DFT results

Compound  Space group  Case  Theory  Ionization potential [eV]
LaCu7O12  Im-3  (110) surface, ending in 2 O over Cu4O2, from the bulk band edges  HSE  7.52
LuRu₃O₉  P2₁/m  (010) surface, terminated by LuO₂.₅ (out of LuO₃) over 2 O, from the bulk band edges  HSE  6.01
CdZnTeSe  R3m  (11-20) surface, terminated by CdZnTeSe over CdZnTeSe, from the bulk band edges  r²SCAN+rVV10  5.57
PbTe2  Pa-3  (110) surface, ending in half a plane of Pb2Te2 over Te, from the bulk band edges  r²SCAN+rVV10  4.10
Ge₇Si₂₅  P1  (001) surface, terminated by Ge₃Si over GeSi₃, from the bulk band edges  r²SCAN  4.88
Ca₂(C₂O₄)Cl₂·2H₂O  C2/m  (021) surface, terminated by O₂Cl over C, from the bulk band edges  HSE  8.37
C₈H₁₁NO₇  P-1  (01-1) surface, terminated by H over O, a half layer of H, a half layer of H, H, NHO, H₂O and H₃O, from the bulk band edges  r²SCAN+rVV10  4.84
Sr₂ZnHfS₅  Cmc2₁  (010) surface, terminated by a half layer of S over Zn, S, Sr, Sr, S, S and Hf, from the bulk band edges  r²SCAN  6.48
YAg3Te3  R-3  (10-10) surface, ending in half a plane of YAg3Te3 over YAg3Te3, from the bulk band edges  HSE  5.06
trirutile-type NiTa₂O₆  -  (110) surface, terminated by 2 O over O, from the bulk band edges  r²SCAN+U  7.95
CaZrO₃  R-3c  (10-14) surface, terminated by O over CaZrO, from the bulk band edges  r²SCAN  6.44
BiSeBr  Pnma  (100) surface, ending in Se over Bi, from the bulk band edges  HSE  6.04
SnGe₂Si  I-42d  (101) surface, terminated by Sn over Ge, from the bulk band edges  HSE  4.43
CaMnP₂O₇  P-1  (010) surface, terminated by 3 O over Ca, from the bulk band edges  r²SCAN+U  6.77
BaSiO₃  C2/c  (110) surface, terminated by a half layer of Ba over O, O, Ba and Si, from the bulk band edges  HSE  6.47
Na₂MnGeO₄  Pc  (011) surface, terminated by a half layer of Na over Na and O, from the bulk band edges  r²SCAN+U  4.14
Ti₃Ni₄Sb₄  I-42m  (001) surface, terminated by 2 Ni over Sb, from the bulk band edges  HSE  4.45
ordered inverse spinel MgIn₂O₄  P4₁22  (001) surface, terminated by a half layer of In over O, MgInO₃, In, MgInO₃, O, In and MgInO₄, from the bulk band edges  HSE  7.10
BaCaSiS₄  P2₁/m  (010) surface, terminated by a half layer of S over BaCaSiS₂, from the bulk band edges  r²SCAN+rVV10  6.26
SrCu(OH)₄·H₂O  P2/c  (100) surface, terminated by H over O and H, from the bulk band edges  r²SCAN  4.07
gamma-CoV₂O₆  -  (010) surface, terminated by O (out of 3 O) over 2 O (out of 3 O) and V, from the bulk band edges  r²SCAN+U  7.49
CuZn₂AlSe₄  I-42m  (110) surface, terminated by CuAlSe₂ over Zn₂Se₂, from the bulk band edges  HSE  5.95
ZrS  I41md  (001) surface, ending in Zr over S, from the bulk band edges  HSE  4.63
2-MnP₄  P-1  (100) surface, terminated by P over P and P, from the bulk band edges  HSE  5.71